Calculated properties

According to r2SCAN+rVV10, the etch step H2O2(g) → H2O (near the surface, with no covalent bond to it) + O (on the site's own Si and its neighbour Si), with the surface's Si-Si (the named bond) parted (the first reaction of H2O2 near the Si-Si dimer bond of (*O)(*Si)(*SiH)SiH; O inserted in one of its back bonds) on Si(100)-(2×1) slab fully H-capped at the dimers, one H per dimer atom (1.18 nm² surface cell) has a zero-point energy contribution to the activation energy from the adsorbed state of -0.05 eV, a ZPE(TS) − ZPE(separated reactants) of -0.01 eV, a ZPE correction to E_ads before reaction of 0.05 eV and a difference in zero-point vibrational energy between the product and the separated reactants of 0.05 eV.